Task: estimate the r2SCAN result for MgCd4S3Se2 (space group R3m).
Answer: formation enthalpy -0.92 eV atom⁻¹